Rb₂SrOsO₆ in Fm-3m by DFT (PBEsol) (remark: without LO-TO splitting) => ω_max(Γ) 836 cm^-1
MgZn₂O₃ in P3m1, biaxial ε∥ = +2%, (0001) plane by DFT (PBEsol) (remark: without LO-TO splitting) => ω_max(Γ) 566 cm^-1
MgCu₂Ga in P4/mmm by SevenNet-l3i5 (machine-learned potential) (remark: doubtful: it relaxed to a cell whose proportions differ from the given one's by over 8%; without LO-TO splitting) => ω_max(Γ) 293 cm^-1
Si₇C in Amm2 by DFT (PBEsol) (remark: without LO-TO splitting) => ω_max(Γ) 626 cm^-1
SrFeCoSi₂ in I-4m2 by HISS (remark: without LO-TO splitting) => ω_max(Γ) 450 cm^-1
KNaPb2Br6 in R3 by PET-OMat-S+D3(BJ) (machine-learned potential) (remark: without LO-TO splitting) => ω_max(Γ) 146 cm^-1
La₃As₂O in Immm by HISS (remark: without LO-TO splitting) => ω_max(Γ) 226 cm^-1
scandium disilicide in Cmcm by DFT (r2SCAN) (remark: without LO-TO splitting) => ω_max(Γ) 454 cm^-1
SrNiSi in P4/nmm, -0.5% biaxial strain in the (001) plane by DFT (PBEsol) (remark: without LO-TO splitting) => ω_max(Γ) 363 cm^-1
Ba₂HFCl₂ in P-4m2 by optB88-vdW (remark: without LO-TO splitting) => ω_max(Γ) 862 cm^-1
CsCaSbCl₆ in P312 by DFT (r2SCAN) (remark: without LO-TO splitting) => ω_max(Γ) 258 cm^-1
BeCuAgGeTe₄ in I-4 by MACE-MPA-0 (machine-learned potential) (remark: without LO-TO splitting) => ω_max(Γ) 436 cm^-1